DFT results

PBEsol ΔSCF on r²SCAN+rVV10 geometries gives an N atom (bonded to 2 C and Si, and to Hf of the surface; one of 2 alike) of intact adsorbed SiH(NMe2)3 on bare monoclinic-phase HfO₂ (1̄11) substrate (surface coverage 0.76 nm⁻²) (remark: not checked against measurements) a N 1s CLS (ref.: N bonded to 2 C and Si in SiH(NMe2)3 gas) of 0.15 eV.

PBEsol ΔSCF on r²SCAN+rVV10 geometries gives an N atom (in NH2; bonded to 2 H, and to 2 Cu of the surface; one of 2 alike) of the adsorbed product of the step N2H4 → NH2* + NH2* (N2H4 dissociates at its N-N bond) on pristine copper (111) substrate (surface coverage 1.14 nm⁻²) (remark: not checked against measurements; the product may have lower forms) a vacuum-referenced N 1s binding-energy shift (work function of the adsorbate-free surface added) vs. gas-phase N₂H₄ (N bonded to 2 H and N) of -3.39 eV.